DFT results

With PBE0-D3(BJ)//ωB97X-D3(BJ), we obtain for the gas-phase dissociation LaH(vinyl)2 → La(vinyl)2 + H (remark: not checked against measurements) a bond dissociation energy at 0 K of 2.84 eV.

With LAK with a full core hole on r2SCAN geometries, we obtain for an O atom (neighbours Ga at 1.88 Å (which has 4 O), Ga at 1.94 Å (4 O), Zn at 2.18 Å (4 O), In at 2.31 Å (5 O); 2.68 Å from the defect) at an O vacancy (charge +2; the missing O was bonded to 1 In, 2 Ga and 1 Zn; nearest metals In at 2.2 Å, Zn at 2.4 Å, Ga at 2.5 Å, Ga at 2.8 Å and In at 3.1 Å) in a-InGaZnO<sub>4</sub> model prepared by cooling at 3 K/ps (remark: such values missed their lab check; a learned potential made the glass) a shift of the onset of the O K-edge absorption (relative to the same atom without the defect) of -0.06 eV and a shift of the centroid of the O K-edge absorption (relative to the same atom without the defect) of -0.04 eV.

With rev-vdW-DF2, we obtain for an adlayer of CH3C on Mo/N-terminated β-Mo2N(001) (1.08 nm² cell) a work function (0.9 per nm²) of 3.87 eV, a mean Bader charge per adsorbate (0.9 per nm²) of -0.94 e, a work function (1.9 per nm²) of 3.66 eV, a mean Bader charge per adsorbate (1.9 per nm²) of -0.95 e, a work function (2.8 per nm²) of 3.47 eV and a mean Bader charge per adsorbate (2.8 per nm²) of -0.95 e.

With r2SCAN+rVV10, we obtain for substitutional C at one S site next to a vacant S site in the same S plane of freestanding single-layer 2H-WS<sub>2</sub> (remark: a lower bound, as the guest's own compounds aren't counted; not checked against measurements) a formation energy when neutral (W-rich, with C from graphite) of 4.40 eV and a formation energy when neutral (S-rich, with C from graphite) of 6.95 eV.

With ωB97M-V/SMD//B3LYP-D4, we obtain for the first intermediate in the aqueous cleavage of the Si-N bond of Si(NHSiH3)2F-NHSiH3 (a cluster model of silicon nitride) by HF with H3PO4 (3 further explicit waters, etchant at 1 mol/L, its parts already together, associative path; at this point: adduct) a Si-N Wiberg bond order (bond to the leaving group) of 0.52, an intrinsic atomic orbital charge on the central Si of 1.83 e and an intrinsic atomic orbital charge on the leaving N of -0.94 e.

With r²SCAN, we obtain for Sc,Ta-codoped polar orthorhombic ZrO<sub>2</sub> (Pca2₁) with 12.5% Sc and 12.5% Ta on the cation sites (stress-free, one quasi-random Zr24Sc4Ta4O64 cell, uniform polarization reversal with oxygen crossing the cation planes, through Pbcm) (remark: the same calculation in r2SCAN+rVV10 missed its lab check; real films switch at far lower fields) an intrinsic coercive field from the path's steepest slope (forward) of 16.2 MV/cm and an intrinsic coercive field from the path's steepest slope (backward) of 15.3 MV/cm.

Calculations on Ni_5 on clean NiAl(110) (lowest heaped or upright form) with r2SCAN+rVV10 (remark: the program warned about an electronic state) yield a shortest Ni-Ni distance within the cluster of 2.27 Å, a shortest distance to a surface Al atom of 2.31 Å, a net Hirshfeld spin moment on the cluster of 4.2 μB and an adhesion energy against the free cluster frozen in this shape (positive if bound) of 9.02 eV.

With r2SCAN+rVV10, we obtain for SrTiO<sub>3</sub> (perovskite, 8 f.u. cell, 4 Ba in place of Sr) (one quasi-random cell, (111) film at +2% biaxial strain, space group Cc) (remark: not checked against measurements; for one orientation of the dopants) a mean bond length of Sr of 2.784 Å, a shortest bond of Sr of 2.645 Å, an effective coordination number of Sr of 11.5, a largest displacement of Sr from its ideal site of 0.17 Å, a mean bond length of Ba of 2.841 Å and a shortest bond of Ba of 2.751 Å.